Computed values

PBEsol run on Zn12SbAs7O24 [P1] finished: static dielectric constant κ = 7.8
PBEsol run on Hf2SnSiO8 [Imm2] finished: static dielectric constant κ = 27.6